Simulation summary

Crystal, Symmetry, Case, Functional, Volume [Å³ per atom]
Al3GaSb2Bi2, Fmm2, -, HSE, 30.6
LiMn₂IO₆, No. 146, -, HSE, 11.7
Sc₃Zr₂TiCo₆, No. 65, (001)-plane biaxial strain: +2.4%, GGA-PBEsol, 15.1
MgIn₃Sc₄Ni₂, No. 38, -, GGA-PBEsol, 19.5